Q: What does SCAN give for Mn₃Sn₂V₃ (No. 187) (+1.6% biaxial strain parallel to (0001)) (remark: doubtful)?
A: The DOS within ~0.2 eV of EF is 0.723 states/eV per atom, the spin polarization near EF is 13.47 % and the maximum local spin moment is 1.776 μB.

Task: estimate the PBEsol result for La2MgPb (P63/mmc).
Answer: DOS within ~0.2 eV of EF 0.784 states/eV per atom